Calculated properties

## Ti2PbRb2O6 (space group I4/mmm, tetragonal)
r²SCAN results
volume: 15.5 Å³ per atom

## ZnSi4N4 (space group P21/c, monoclinic)
r²SCAN results
formation energy: -0.74 eV per atom

## copper(I) phosphate (Cu3PO4) (space group I-42m, tetragonal)
r²SCAN results
magnetic moment: 0.00 μB per atom

## Cu4MgLi (space group F-43m, cubic)
PBEsol results
bulk modulus: 97 GPa

## Al3NbO12P2 (space group P2/c, monoclinic)
r²SCAN results
formation energy: -2.89 eV per atom

## AlCa3Ge2 (1 0 3) surface (space group Pnma, orthorhombic)
r²SCAN results
surface energy: 0.77 J/m²

## IrSiTe3 (space group R-3, rhombohedral)
HSE06+D3 results
magnetic moment: 0.00 μB per atom

## Ir2RhRe (0 0 1) surface (space group Cmcm, orthorhombic), slab: large
r²SCAN results
adsorption energy of H2O by r2SCAN: -0.86 eV
adsorption energy of NH3 by r2SCAN: -1.47 eV
adsorption energy of H2O less that of NH3 by r2SCAN: 0.61 eV

## Pt2CsTe3 (space group R-3m, rhombohedral)
r2SCAN with spin-orbit coupling results
inversion energy by r2SCAN (negative if inverted): 0.59 eV

## BaAg2SiSe4 (space group P3121)
r2SCAN+rVV10 results
formation energy: -0.91 eV per atom

## Ta8CuY4NaCs2O28 (space group C2, monoclinic)
HSE06 results
calculated band gap: 3.08 eV

## Mg5Y6Si4 (1 1 2) surface (space group Immm, orthorhombic)
r²SCAN results
surface energy: 0.90 J/m²